DFT results

crystal, system, method, remark, QCC C_Q for Zn-67 [MHz], asymmetry ηQ of the quadrupole coupling tensor
a-InGaZnO4 at a low density of 4.75 g/cm³, "Zn atom (bonded to 4 O; 2.38 Å from the defect) at interstitial H (charge -1; as a hydroxyl; nearest metals Zn at 2.4 Å, In at 2.6 Å, In at 2.6 Å, In at 2.9 Å and Zn at 3.2 Å)", r2SCAN, "such values missed their lab check; a learned potential made the glass; it may ionize in a larger cell; metals trap two of the electrons, and in HSE06 such forms are almost never as stable as charge +1", 18.6, 0.79